Computed values

Compound, Space group, Method, Remark, Result, experimental value
lindbergite (MnC₂O₄·2H₂O), -, r2SCAN+U+rVV10 and HSE06, -, electronic dielectric constant 2.51; ionic permittivity 2.82; RI 1.58; birefringence 0.233; R (below Eg) 0.051; high-frequency polarizability α∞ 9.68 Å³ per formula unit, -
BaSiS3, C2/c, r2SCAN and r2SCAN+rVV10, -, electronic dielectric constant 4.01; ionic permittivity 3.96; RI 2.00; birefringence 0.105; R (below Eg) 0.111; high-frequency polarizability α∞ 17.4 Å³ per formula unit, -
AgBiIn₄S₈, No. 160, DFT (r2SCAN), -, electronic dielectric constant 7.64; ionic permittivity 8.08; RI 2.76; birefringence 0.102; R (below Eg) 0.220; high-frequency polarizability α∞ 55.2 Å³ per formula unit, -
titanium azide trichloride, No. 2, r2SCAN and r2SCAN+rVV10, -, electronic dielectric constant 3.68; ionic permittivity 2.22; RI 1.92; birefringence 0.226; R (below Eg) 0.099; high-frequency polarizability α∞ 15.6 Å³ per formula unit, -
guanidinium tribromocadmate, No. 15, hybrid DFT (HSE06), -, electronic dielectric constant 3.02; RI 1.74; birefringence 0.126; R (below Eg) 0.073; high-frequency polarizability α∞ 20.0 Å³ per formula unit, -
AgZnInF₆, No. 163, hybrid DFT (HSE06), -, electronic dielectric constant 2.28; RI 1.51; birefringence 0.041; R (below Eg) 0.041; high-frequency polarizability α∞ 9.35 Å³ per formula unit, -
ZrSnF₆, No. 225, DFT (r2SCAN), has imaginary modes, electronic dielectric constant 2.31; ionic permittivity 12.7; RI 1.52; birefringence 0.000; R (below Eg) 0.042; high-frequency polarizability α∞ 12.5 Å³ per formula unit, -
FePdPt₂O₆, No. 65, r2SCAN+U and HSE06, -, electronic dielectric constant 7.28; ionic permittivity 3.62; RI 2.70; birefringence 0.156; R (below Eg) 0.211; high-frequency polarizability α∞ 18.1 Å³ per formula unit, -
molybdenum difluoride dioxide, No. 26, hybrid DFT (HSE06), -, electronic dielectric constant 2.46; RI 1.57; birefringence 0.291; R (below Eg) 0.049; high-frequency polarizability α∞ 7.67 Å³ per formula unit, -
Cu₂MgSiSe₄, No. 121, hybrid DFT (HSE06), -, electronic dielectric constant 6.43; RI 2.54; birefringence 0.098; R (below Eg) 0.189; high-frequency polarizability α∞ 27.0 Å³ per formula unit, -
potassium tetrachloropalladate(II), No. 123, r2SCAN and r2SCAN+rVV10, -, electronic dielectric constant 2.73; ionic permittivity 1.81; RI 1.65; birefringence 0.156; R (below Eg) 0.061; high-frequency polarizability α∞ 17.2 Å³ per formula unit, "refractive index 1.523 (at 589 nm, along c)"
Ba4In6O13, Iba2, DFT (r2SCAN), -, electronic dielectric constant 4.34; ionic permittivity 13.0; RI 2.08; birefringence 0.052; R (below Eg) 0.123; high-frequency polarizability α∞ 45.7 Å³ per formula unit, -
Y(SeO₃)F, No. 11, DFT (r2SCAN), -, electronic dielectric constant 2.81; ionic permittivity 4.93; RI 1.68; birefringence 0.220; R (below Eg) 0.064; high-frequency polarizability α∞ 9.03 Å³ per formula unit, -
MgHgTe₂, No. 160, hybrid DFT (HSE06), -, electronic dielectric constant 7.66; RI 2.77; birefringence 0.143; R (below Eg) 0.220; high-frequency polarizability α∞ 22.4 Å³ per formula unit, -
DyOF, R-3m, hybrid DFT (HSE06), -, electronic dielectric constant 3.13; RI 1.77; birefringence 0.055; R (below Eg) 0.077; high-frequency polarizability α∞ 3.87 Å³ per formula unit, -
Mg₃WN₄, No. 31, DFT (r2SCAN), -, electronic dielectric constant 4.57; ionic permittivity 4.23; RI 2.14; birefringence 0.078; R (below Eg) 0.131; high-frequency polarizability α∞ 13.3 Å³ per formula unit, -
SnI2O6F2, P21, hybrid DFT (HSE06), -, electronic dielectric constant 3.35; RI 1.83; birefringence 0.254; R (below Eg) 0.086; high-frequency polarizability α∞ 16.7 Å³ per formula unit, -
Sr₃ZnPdO₆, No. 167, DFT (r2SCAN), -, electronic dielectric constant 4.57; ionic permittivity 8.83; RI 2.14; birefringence 0.158; R (below Eg) 0.132; high-frequency polarizability α∞ 19.2 Å³ per formula unit, -
Ag₄InF₇, No. 2, hybrid DFT (HSE06), -, electronic dielectric constant 3.06; RI 1.75; birefringence 0.067; R (below Eg) 0.074; high-frequency polarizability α∞ 16.8 Å³ per formula unit, -
anti-Ruddlesden-Popper Ca₄P₂O, -, hybrid DFT (HSE06), -, electronic dielectric constant 6.22; RI 2.49; birefringence 0.077; R (below Eg) 0.183; high-frequency polarizability α∞ 22.9 Å³ per formula unit, -
BaGe₂S₅, No. 227, r2SCAN and r2SCAN+rVV10, has imaginary modes, electronic dielectric constant 4.73; RI 2.18; birefringence 0.000; R (below Eg) 0.137; high-frequency polarizability α∞ 27.6 Å³ per formula unit; max. polar LO freq. 451 cm^-1, -
phosphorus pentoxide, No. 43, hybrid DFT (HSE06), -, electronic dielectric constant 2.39; RI 1.55; birefringence 0.043; R (below Eg) 0.046; high-frequency polarizability α∞ 6.71 Å³ per formula unit, "refractive index 1.545 (O-form, orthorhombic, at 589 nm, least principal value), size of the birefringence 0.044 (orthorhombic (metastable))"
BaCa₃F₈, No. 221, hybrid DFT (HSE06), -, electronic dielectric constant 2.16; RI 1.47; birefringence 0.000; R (below Eg) 0.036; high-frequency polarizability α∞ 11.9 Å³ per formula unit, -
ZnInAlSe₄, No. 82, r2SCAN and r2SCAN+rVV10, -, electronic dielectric constant 6.27; ionic permittivity 3.14; RI 2.50; birefringence 0.030; R (below Eg) 0.184; high-frequency polarizability α∞ 26.8 Å³ per formula unit, -
CsLaS₂, No. 166, r2SCAN and r2SCAN+rVV10, -, electronic dielectric constant 4.44; ionic permittivity 7.46; RI 2.11; birefringence 0.166; R (below Eg) 0.127; high-frequency polarizability α∞ 16.5 Å³ per formula unit, -
AgMgCo2F8, Amm2, hybrid DFT (HSE06), -, electronic dielectric constant 4.10; RI 2.02; birefringence 1.011; R (below Eg) 0.115; high-frequency polarizability α∞ 17.7 Å³ per formula unit, -
AgCuRuO4, Imma, hybrid DFT (HSE06), -, electronic dielectric constant 9.47; RI 3.08; birefringence 0.649; R (below Eg) 0.260; high-frequency polarizability α∞ 14.9 Å³ per formula unit, -
BaCaTe₂, No. 166, hybrid DFT (HSE06), -, electronic dielectric constant 5.62; RI 2.37; birefringence 0.021; R (below Eg) 0.165; high-frequency polarizability α∞ 21.6 Å³ per formula unit, -
PtP₂O₆, No. 53, hybrid DFT (HSE06), -, electronic dielectric constant 2.87; RI 1.69; birefringence 0.164; R (below Eg) 0.066; high-frequency polarizability α∞ 11.2 Å³ per formula unit, -
MgCd₇O₈, No. 156, hybrid DFT (HSE06), -, electronic dielectric constant 4.25; RI 2.06; birefringence 0.000; R (below Eg) 0.120; high-frequency polarizability α∞ 31.0 Å³ per formula unit, -
cobalt trifluoride, No. 140, hybrid DFT (HSE06), -, electronic dielectric constant 2.73; RI 1.65; birefringence 0.032; R (below Eg) 0.061; high-frequency polarizability α∞ 4.83 Å³ per formula unit, "CoF3 (R-3c): refractive index 1.726 (at 589 nm, greatest principal value)"
Cs₂Cu₃HfF₁₂, No. 166, r2SCAN and HSE06, -, electronic dielectric constant 2.19; ionic permittivity 8.64; RI 1.48; birefringence 0.048; R (below Eg) 0.037; high-frequency polarizability α∞ 20.4 Å³ per formula unit, -